When Sc5Pt4Sn [P4/mmm] (+0.8% uniaxial strain along [100]) is calculated with MACE-MPA-0 (machine-learned potential), the energy relative to the unstrained structure is 0.217 meV per atom and the tension-positive uniaxial stress is 0.467 GPa.
When CoFeMn2 [Amm2, no. 38] (ε_biax = -1% in the (001) plane) is calculated with PET-MAD-S 1.6 (machine-learned potential), the energy relative to the unstrained structure is 3.023 meV per atom and the half-trace of the in-plane stress tensor (compression negative) is -4.896 GPa.
We ran PBEsol on delafossite AgInO2 [R-3m, no. 166] (ε_biax = -3% in the (11-20) plane) and found that its energy relative to the unstrained structure is 22.36 meV per atom and its half-trace of the in-plane stress tensor (compression negative) is -8.092 GPa.
We ran PET-MAD-S 1.6 (machine-learned potential) on H2SSr2 [P-3m1, no. 164] (under +2.25% shear between [1-100] and [0001]) and found that its energy relative to the unstrained structure is 1.217 meV per atom and its shear stress is 0.835 GPa.
We ran SevenNet-0 (machine-learned potential) on Au2CuPd5 [I4/mmm, no. 139] (+1.5% uniaxial deformation along [100]) and found that its energy relative to the unstrained structure is 0.915 meV per atom and its tension-positive uniaxial stress is 1.168 GPa.
We ran r²SCAN on Al4CoPtRh2 [R-3m, no. 166] (ε_biax = -1% in the (0001) plane) (remark: doubtful) and found that its energy relative to the unstrained structure is 3.406 meV per atom and its half-trace of the in-plane stress tensor (compression negative) is -4.172 GPa.
When E-phase NiSiTi (-1% uniaxial deformation along [100]) is calculated with CHGNet 0.3.0 (machine-learned potential), the energy relative to the unstrained structure is 0.390 meV per atom and the tension-positive uniaxial stress is -0.904 GPa.
We ran PET-OMat-S+D3(BJ) (machine-learned potential) on kyanite (Al2O5Si) [P-1, no. 2] (ε_biax = -1.2% in the (100) plane) and found that its energy relative to the unstrained structure is 3.469 meV per atom and its half-trace of the in-plane stress tensor (compression negative) is -5.065 GPa.
We ran PET-OMAD-S (machine-learned potential) on Cu5AuAg2In6Sn2 [Fmm2] (+1.2% biaxial strain in the (010) plane) and found that its energy relative to the unstrained structure is 1.367 meV per atom and its half-trace of the in-plane stress tensor (compression negative) is 0.927 GPa.
When Mo3Si2W3 [R32, no. 155] (ε_biax = +2% in the (0001) plane) is calculated with SevenNet-l3i5 (machine-learned potential), the energy relative to the unstrained structure is 9.804 meV per atom and the half-trace of the in-plane stress tensor (compression negative) is 5.153 GPa.
We ran PBEsol on Br4CsLi2Rb [Imm2, no. 44] (under +1.2% shear between [100] and [010]) and found that its energy relative to the unstrained structure is 0.071 meV per atom and its shear stress is 0.062 GPa.
When Cu2MnZn [P4/mmm, no. 123] (ε_biax = -0.5% in the (001) plane) is calculated with MACE-MPA-0 (machine-learned potential) (remark: doubtful: it relaxed to a cell whose proportions differ from the given one's by over 8%), the energy relative to the unstrained structure is 0.046 meV per atom and the half-trace of the in-plane stress tensor (compression negative) is -0.115 GPa.
When Ti4CN3 [Cmmm] (+1.6% uniaxial strain along [010], other dimensions held) is calculated with PET-OMAD-S (machine-learned potential), the energy relative to the unstrained structure is 4.100 meV per atom and the tension-positive uniaxial stress is 8.397 GPa.
When Sb2Te3 [R-3c, no. 167] (+1% uniaxial deformation along [1-100]) is calculated with SevenNet-l3i5 (machine-learned potential), the energy relative to the unstrained structure is 0.112 meV per atom and the tension-positive uniaxial stress is 0.097 GPa.
We ran WC on CdO6SnZn3 [R3m, no. 160] (under +6.75% shear between [1-100] and [0001]) and found that its energy relative to the unstrained structure is 5.778 meV per atom and its shear stress is 2.188 GPa.
We ran MACE-MPA-0 (machine-learned potential) on V5S4 [I4/m] (+1.2% biaxial strain in the (100) plane) and found that its energy relative to the unstrained structure is 2.212 meV per atom and its half-trace of the in-plane stress tensor (compression negative) is 2.071 GPa.